With HSE, we obtain for intermetallic NbTi2Ru3 (space group P4/mmm, no. 123) (with the lattice vectors of ZrTi2Ru3) an average DOS within approximately ±0.2 eV of the Fermi level of 0.250 states/eV per atom.

Calculations on calcium gallium arsenide (Ca3Ga2As4) (space group C2/c, no. 15) (with the lattice vectors of Ca3Ga2P4) with r²SCAN yield a ⟨d_NN⟩ of 2.548 Å and a ⟨d⟩ from the As site to its 2 NNs of 2.433 Å.

Calculations on cesium scandium telluride (CsScTe2) (space group R-3m, no. 166) with GGA-PBEsol yield an elastic stiffness constant C13 of 21.04 GPa, an elastic stiffness constant C33 of 65.66 GPa, an elastic stiffness constant C44 of 22.23 GPa, a ν_H of 0.256, a speed of sound (longitudinal, polycrystalline) of 3.309 km/s and a polycrystalline transverse sound velocity of 1.896 km/s.

Calculations on Re2S2Se4W (space group Cm, no. 8) with rVV10 (remark: without LO-TO splitting) yield a highest-frequency Γ mode without LO–TO splitting of 388 1/cm.

Calculations on PbTiF6 (space group Fm-3m) (+3% uniaxial strain along [001], other dimensions held) with GGA-PBEsol yield a lowest Γ-point phonon frequency excluding acoustic modes (imaginary reported as negative) of 19.20 1/cm, a mean electronic dielectric constant ε_∞ of 2.485, a directionally averaged long-wavelength refractive index of 1.576 and a birefringence Δn (n_e − n_o) of -0.005.

With GGA-PBEsol, we obtain for intermetallic SrAl2PtPb (space group I4mm, no. 107) an average DOS within approximately ±0.2 eV of the Fermi level of 0.336 states/eV per atom, a polycrystalline shear modulus in the Voigt-Reuss-Hill approximation of 30.90 GPa, a VRH-averaged elastic modulus E of 81.09 GPa, an elastic stiffness constant C11 of 119.6 GPa, an elastic stiffness constant C12 of 28.73 GPa and an elastic stiffness constant C13 of 61.43 GPa.

With r²SCAN-L, we obtain for D019 Ti3In (space group P63/mmc) a volume of 18.0 Å³/atom.

With GGA-PBEsol, we obtain for In3Ga2AsP4 (space group R3m) a B_0 of 69 GPa.

With BEEF-vdW, we obtain for CaPtAl2 (space group R3m) (on the lattice of BaPtAl2) an average DOS within approximately ±0.2 eV of the Fermi level of 0.500 states/eV per atom and a mean Fermi velocity ⟨v_F⟩ of 6.234 10⁵ m/s.

With MACE-MPA-0 (machine-learned potential), we obtain for lanthanum tin selenide (La4SnSe3) (space group I4/mmm, no. 139) (uniaxial strain ε = +0.8% along [100]) (remark: without LO-TO splitting) a highest-frequency Γ mode without LO–TO splitting of 158 1/cm.

Calculations on VNiGa2 (space group P4/mmm) with HSE yield a lowest Γ-point phonon frequency excluding acoustic modes (imaginary reported as negative) of 141.4 1/cm.

With PET-MAD-S 1.6 (machine-learned potential), we obtain for Cu2GeHgS2Te2 (space group Fmm2, no. 42) (remark: without LO-TO splitting) a highest-frequency Γ mode without LO–TO splitting of 302 1/cm.

With r²SCAN+D3(BJ)-ATM, we obtain for double perovskite Ba2ScNbO6 (space group Fm-3m) a ΔE_f of -3.47 eV atom⁻¹.

With rVV10, we obtain for intermetallic Y3Pd2Cu (space group P4/mmm, no. 123) an average DOS within approximately ±0.2 eV of the Fermi level of 0.618 states/eV per atom.

With optPBE-vdW, we obtain for intermetallic RhCu2 (space group Fd-3m, no. 227) an average DOS within approximately ±0.2 eV of the Fermi level of 1.123 states/eV per atom, a spin polarization P close to the Fermi level of -52.40 % and a maximum site-projected spin moment of 0.507 μB.

Calculations on sodium lithium tantalum sulfide (Na2LiTaS4) (space group P-42m, no. 111) (uniaxial strain ε = -1% along [100]) with DFT-LDA yield a strain energy per atom of 0.424 meV/atom and a uniaxial stress (tension positive) of -0.284 GPa.

Calculations on ordered Ge0.5Si2.5C (space group R3m, no. 160) with HSE12s yield an average DOS within approximately ±0.2 eV of the Fermi level of 0.106 states/eV per atom.

With DFT-LDA, we obtain for beryllium cadmium selenide (BeCdSe2) (space group Pmc21, no. 26) an effective mass of electrons of 0.14 m₀.

With r²SCAN+rVV10, we obtain for intermetallic Pt5Tl (space group Cmmm, no. 65) (remark: doubtful: it includes the strain energy of another functional's geometry) a ΔE_f of -0.02 eV atom⁻¹.

With rVV10, we obtain for S3SeVW (space group P3m1, no. 156) (+1% (0001) biaxial strain) an average DOS within approximately ±0.2 eV of the Fermi level of 0.340 states/eV per atom, a spin polarization P close to the Fermi level of -66.25 %, a maximum site-projected spin moment of 0.783 μB, a strain energy per atom of 2.690 meV/atom and a mean in-plane normal stress in the tension-positive convention of 2.203 GPa.

Calculations on Pb5HgSe6 (space group C2/m) with LAK (remark: doubtful: it includes the strain energy of another functional's geometry) yield a ΔE_f of -0.51 eV atom⁻¹.

Calculations on intermetallic TaAl2 (space group P6/mmm, no. 191) with r²SCAN yield a lowest Γ-point phonon frequency excluding acoustic modes (imaginary reported as negative) of 118.8 1/cm.

Calculations on titanium molybdenum aluminum carbide (Ti3MoAl2C2) (space group P3m1, no. 156) with GGA-PBEsol yield an elastic stiffness constant C33 of 299.5 GPa, an elastic stiffness constant C44 of 129.9 GPa, a ν_H of 0.190, a speed of sound (longitudinal, polycrystalline) of 8.179 km/s, a polycrystalline transverse sound velocity of 5.060 km/s and a Debye characteristic temperature from elastic data of 699.9 K.

With GGA-PBEsol, we obtain for thallium bismuth fluoride (TlBiF4) (space group P4/mmm, no. 123) (remark: without LO-TO splitting) a highest-frequency Γ mode without LO–TO splitting of 363 1/cm.